Ga<sub>Ge</sub> in ilmenite-type zinc metagermanate (space group R-3) (on 1 of 8 sublattice sites) was studied in PBE (remark: doubtful), where its net spin magnetic moment per cell equals 1 μ_B.